Simulation summary

Tricarbonyl(trimethylenemethane)ruthenium adsorbed on a full inhibitor layer of 1-hexene (bound by BuCHCH2 → C6H11* + ½ H2; 4.4 per nm²), less one molecule per cell, on bare Ru(0001) slab (A = 1.57 nm² per cell) was studied in transition-state theory on rev-vdW-DF2//r2SCAN+rVV10 (remark: not checked against measurements; it binds more strongly between the inhibitors; rates may be too high at low temperature; with estimated vibrations), where its Arrhenius activation energy of molecular desorption at 250 °C equals 0.63 eV, its log10 of the rate coefficient for molecular desorption in s⁻¹ at 150 °C equals 10.0, its log10 of the rate coefficient for molecular desorption in s⁻¹ at 250 °C equals 11.5 and its log10 of the rate coefficient for molecular desorption in s⁻¹ at 350 °C equals 12.4. MoO2Cl2 adsorbed on a full inhibitor layer of aniline (bound by aniline → C6H6N* + ½ H2; 4.3 per nm²) on clean (110) surface of NiAl (A = 0.92 nm² per cell) was studied in rev-vdW-DF2//r2SCAN+rVV10 (remark: not checked against measurements; it binds more strongly between the inhibitors), where its energy of molecular adsorption, with negative values meaning bound equals -0.35 eV.